{"compound": "RhCoP", "space_group": "F-43m", "method": "WC", "electronic density of states near the Fermi level (within about 0.2 eV) [states/eV per atom]": 0.432, "average vF [10⁵ m/s]": 6.184}
{"compound": "Ga3AlN3Sb", "space_group": "Cm", "system": "in the unit cell of In3AlN3Sb", "method": "DFT (LDA)", "electronic density of states near the Fermi level (within about 0.2 eV) [states/eV per atom]": 0.096}
{"compound": "V3In", "space_group": "Cmmm", "method": "DFT (r2SCAN)", "electronic density of states near the Fermi level (within about 0.2 eV) [states/eV per atom]": 1.155, "average vF [10⁵ m/s]": 2.706, "ħω_p (directional average) [eV]": 4.380, "ρ × λ (directional average) [10⁻¹⁶ Ω m²]": 8.539}
{"compound": "FeGaPb", "space_group": "F-43m", "method": "r2SCAN-L", "remark": "not the ground state", "electronic density of states near the Fermi level (within about 0.2 eV) [states/eV per atom]": 0.597, "average vF [10⁵ m/s]": 6.215, "spin polarisation near the Fermi level [%]": -32.04, "maximum site-projected spin moment [μ_B]": 2.217}
{"compound": "Cu2Ni", "space_group": "Cmcm", "system": "in the unit cell of Cu2Al", "method": "DFT (r2SCAN)", "electronic density of states near the Fermi level (within about 0.2 eV) [states/eV per atom]": 0.535, "ħω_p (directional average) [eV]": 4.747, "ρ × λ (directional average) [10⁻¹⁶ Ω m²]": 11.37}
{"compound": "Nb2Pt", "space_group": "I4/mcm", "system": "+0.8% biaxial strain in the (001) plane", "method": "WC", "electronic density of states near the Fermi level (within about 0.2 eV) [states/eV per atom]": 0.963}
{"compound": "Ca2Cu2Sn", "space_group": "Cmmm", "method": "HISS", "electronic density of states near the Fermi level (within about 0.2 eV) [states/eV per atom]": 0.351}
{"compound": "Cu3AsSe3S", "space_group": "R3m", "system": "at 4 GPa", "method": "revTPSS", "electronic density of states near the Fermi level (within about 0.2 eV) [states/eV per atom]": 0.323}